Computed values

an optimally tuned hybrid (PBE-based) run on YCuSe2 [P3m1] finished: SR exact-exchange weight from optimal tuning = 33.9 %, WF spread Ω for the orbital used to tune the hybrid = 2.56 Å²
an optimally tuned hybrid (PBE-based) run on Li3Ag2AuGa4Al2O12 [C2/m] finished: SR exact-exchange weight from optimal tuning = 32.6 %, WF spread Ω for the orbital used to tune the hybrid = 0.93 Å²
an optimally tuned hybrid (PBE-based) run on TiSn2O6 [Cmm2] finished: SR exact-exchange weight from optimal tuning = 26.2 %, WF spread Ω for the orbital used to tune the hybrid = 0.86 Å²
an optimally tuned hybrid (PBE-based) run on CaMg2Zr3N6 [P-3m1] finished: SR exact-exchange weight from optimal tuning = 16.3 %, WF spread Ω for the orbital used to tune the hybrid = 2.02 Å²
an optimally tuned hybrid (PBE-based) run on Ba2ThZrO6 [P21/c] finished: SR exact-exchange weight from optimal tuning = 24.3 %, WF spread Ω for the orbital used to tune the hybrid = 1.48 Å²
an optimally tuned hybrid (PBE-based) run on RbCu2PaS4 [Cmcm] finished: SR exact-exchange weight from optimal tuning = 23.9 %, WF spread Ω for the orbital used to tune the hybrid = 0.67 Å²
an optimally tuned hybrid (PBE-based) run on LiSr2CuAs2 [Pmmn] finished: SR exact-exchange weight from optimal tuning = 29.1 %, WF spread Ω for the orbital used to tune the hybrid = 3.57 Å²
an optimally tuned hybrid (PBE-based) run on ordered Hg0.5Cd0.5S [P3m1] finished: SR exact-exchange weight from optimal tuning = 28.5 %, WF spread Ω for the orbital used to tune the hybrid = 2.68 Å²
an optimally tuned hybrid (PBE-based) run on α-LiFeO2-type LiInO2 finished: SR exact-exchange weight from optimal tuning = 24.8 %, WF spread Ω for the orbital used to tune the hybrid = 1.03 Å²
an optimally tuned hybrid (PBE-based) run on In2SiO5 [Pnnm] finished: SR exact-exchange weight from optimal tuning = 25.4 %, WF spread Ω for the orbital used to tune the hybrid = 1.09 Å²
an optimally tuned hybrid (PBE-based) run on Zn2OH(OH) [Pmn21] finished: SR exact-exchange weight from optimal tuning = 26.7 %, WF spread Ω for the orbital used to tune the hybrid = 1.07 Å²
an optimally tuned hybrid (PBE-based) run on CH3NH3TlGe2Cl6 [P1] finished: SR exact-exchange weight from optimal tuning = 40.1 %, WF spread Ω for the orbital used to tune the hybrid = 1.43 Å²
an optimally tuned hybrid (PBE-based) run on KSnOF3 [Pnma] finished: SR exact-exchange weight from optimal tuning = 29.7 %, WF spread Ω for the orbital used to tune the hybrid = 0.90 Å²
an optimally tuned hybrid (PBE-based) run on ordered MgSe0.2S0.8 [R3m] finished: SR exact-exchange weight from optimal tuning = 38.3 %, WF spread Ω for the orbital used to tune the hybrid = 2.24 Å²
an optimally tuned hybrid (PBE-based) run on Ba2PaAs3 [C2/m] finished: SR exact-exchange weight from optimal tuning = 21.5 %, WF spread Ω for the orbital used to tune the hybrid = 4.08 Å²
an optimally tuned hybrid (PBE-based) run on Mg2CdZn2S5 [Pmm2] finished: SR exact-exchange weight from optimal tuning = 37.1 %, WF spread Ω for the orbital used to tune the hybrid = 2.39 Å²
an optimally tuned hybrid (PBE-based) run on Ti3GeO8 [P4122] finished: SR exact-exchange weight from optimal tuning = 24.9 %, WF spread Ω for the orbital used to tune the hybrid = 0.95 Å²
an optimally tuned hybrid (PBE-based) run on Ag2MgSn2Cl8 [Pnn2] finished: SR exact-exchange weight from optimal tuning = 42.7 %, WF spread Ω for the orbital used to tune the hybrid = 1.37 Å²
an optimally tuned hybrid (PBE-based) run on Na6MgCd8Al8P16 [P1] finished: SR exact-exchange weight from optimal tuning = 27.1 %, WF spread Ω for the orbital used to tune the hybrid = 3.16 Å²
an optimally tuned hybrid (PBE-based) run on LiZn2AlS4 [Pmn21] finished: SR exact-exchange weight from optimal tuning = 36.1 %, WF spread Ω for the orbital used to tune the hybrid = 2.04 Å²
an optimally tuned hybrid (PBE-based) run on Ba4Sb2O [P4/nmm] finished: SR exact-exchange weight from optimal tuning = 34.4 %, WF spread Ω for the orbital used to tune the hybrid = 4.87 Å²
an optimally tuned hybrid (PBE-based) run on ilmenite-type NaBiO3 finished: SR exact-exchange weight from optimal tuning = 19.4 %, WF spread Ω for the orbital used to tune the hybrid = 0.93 Å²
an optimally tuned hybrid (PBE-based) run on Cs2GeSe3 [C2/m] finished: SR exact-exchange weight from optimal tuning = 37.2 %, WF spread Ω for the orbital used to tune the hybrid = 2.73 Å²
an optimally tuned hybrid (PBE-based) run on ordered Mg0.8Cd0.2Te [I-4] finished: SR exact-exchange weight from optimal tuning = 40.7 %, WF spread Ω for the orbital used to tune the hybrid = 2.91 Å²
an optimally tuned hybrid (PBE-based) run on Cs3KAu2Br2 [P4/mmm] finished: SR exact-exchange weight from optimal tuning = 39.2 %, WF spread Ω for the orbital used to tune the hybrid = 4.30 Å²
an optimally tuned hybrid (PBE-based) run on AsON [I212121] finished: SR exact-exchange weight from optimal tuning = 23.8 %, WF spread Ω for the orbital used to tune the hybrid = 2.18 Å²
an optimally tuned hybrid (PBE-based) run on CuMgSiPN4 [I-4] finished: SR exact-exchange weight from optimal tuning = 27.2 %, WF spread Ω for the orbital used to tune the hybrid = 2.62 Å²
an optimally tuned hybrid (PBE-based) run on RbAlTiO4 [Pna21] finished: SR exact-exchange weight from optimal tuning = 28.5 %, WF spread Ω for the orbital used to tune the hybrid = 1.16 Å²
an optimally tuned hybrid (PBE-based) run on tetragonal CdP2 finished: SR exact-exchange weight from optimal tuning = 21.4 %, WF spread Ω for the orbital used to tune the hybrid = 2.17 Å²
an optimally tuned hybrid (PBE-based) run on ThTi2O6 [P-31m] finished: SR exact-exchange weight from optimal tuning = 22.4 %, WF spread Ω for the orbital used to tune the hybrid = 1.13 Å²
an optimally tuned hybrid (PBE-based) run on KCu2PaSe4 [C2/m] finished: SR exact-exchange weight from optimal tuning = 31.1 %, WF spread Ω for the orbital used to tune the hybrid = 2.59 Å²
an optimally tuned hybrid (PBE-based) run on Hg5Cd12GeSe6S12 [Cm] finished: SR exact-exchange weight from optimal tuning = 29.4 %, WF spread Ω for the orbital used to tune the hybrid = 3.04 Å²